Computed values

According to transition-state theory on optB88-vdW//r²SCAN+rVV10, AlCl3 adsorbed on a full inhibitor layer of aniline (bound by aniline → C6H6N* + ½ H2; 1.9 per nm²) on clean Ru(0001) (at a gas pressure of 10 Pa, in a 1.57 nm² simulation cell) (remark: not checked against measurements; with estimated vibrations) has a log10 θ_mol,eq (fractional, non-reactive) at 250 °C of 0.0.
According to transition-state theory on optB88-vdW//r²SCAN+rVV10, chlorotrimethylsilane adsorbed on methylated amorphous SiO2 (a model of SiOCH), with 2.8 Si-CH3 and 1.4 OH per nm² (1.45 nm² cell, gas at 10 Pa) (remark: not checked against measurements; one patch of a glass that a learned potential made; the slab may have a lower form) has a log10 θ_mol,eq (fractional, non-reactive) at 250 °C of -5.4.
According to transition-state theory on optB88-vdW//r²SCAN+rVV10, MoO2Cl2 adsorbed on a full inhibitor layer of pyrrole (bound by pyrrole + OH* → C4H4N* + H2O; 2.7 per nm²), less one molecule per cell, on amorphous Al₂O₃ surface bearing 7.2 OH groups per nm² (at a gas pressure of 10 Pa, in a 1.11 nm² simulation cell) (remark: not checked against measurements; one patch of a glass that a learned potential made; the slab has a lower form; with estimated vibrations) has a log10 θ_mol,eq (fractional, non-reactive) at 400 °C of -5.0.
According to transition-state theory on HSE06-D3(BJ)//r²SCAN+rVV10, methylsilane adsorbed on Cl-terminated Si(100)-(2×1), one Cl per surface dimer atom (at a gas pressure of 10 Pa, in a 1.18 nm² simulation cell) (remark: not checked against measurements) has a log10 θ_mol,eq (fractional, non-reactive) at 250 °C of -8.8.
According to transition-state theory on rev-vdW-DF2//r²SCAN+rVV10, tetrakis(tert-butoxo)hafnium adsorbed on a full inhibitor layer of acetic acid (bound by AcOH + OH* → C2H3O2* + H2O; 6.7 per nm²) on amorphous HfO₂ surface bearing 6.7 OH groups per nm² (at a gas pressure of 10 Pa, in a 1.19 nm² simulation cell) (remark: not checked against measurements; crowded by its periodic images; one patch of a glass that a learned potential made; with estimated vibrations) has a log10 θ_mol,eq (fractional, non-reactive) at 250 °C of -11.0.
At the transition-state theory on rev-vdW-DF2//r²SCAN+rVV10 level, MoCl5 adsorbed on a full inhibitor layer of trichloro(propyl)silane (bound by Si(nPr)Cl3 + H* → SiC3H7Cl2* + HCl; 2.6 per nm²) on amorphous Si3N4 with 4.3 NH2 and 4.3 NH per nm² (1.16 nm² cell, gas at 10 Pa) (remark: not checked against measurements; one patch of a glass that a learned potential made; the slab has a lower form; with estimated vibrations) shows a log10 θ_mol,eq (fractional, non-reactive) at 400 °C of -8.5.
At the transition-state theory on optB88-vdW//r²SCAN+rVV10 level, tricarbonyl(2,3-dimethylbutadiene)ruthenium adsorbed on a full inhibitor layer of butanal (bound by butanal → C4H7O* + ½ H2; 5.6 per nm²), less one molecule per cell, on clean TiN(100) surface (at a gas pressure of 10 Pa, in a 1.78 nm² simulation cell) (remark: not checked against measurements; its electronic state is in doubt; with estimated vibrations) shows a log10 θ_mol,eq (fractional, non-reactive) at 250 °C of -7.6.
According to transition-state theory on r²SCAN+rVV10, MoO2Cl2 adsorbed on a full inhibitor layer of acetylacetone (enol) (bound by Hacac → C5H7O2* + ½ H2; 2.7 per nm²), less one molecule per cell, on clean W(110) (at a gas pressure of 10 Pa, in a 1.48 nm² simulation cell) (remark: not checked against measurements; with estimated vibrations) has a log10 θ_mol,eq (fractional, non-reactive) at 400 °C of 0.0.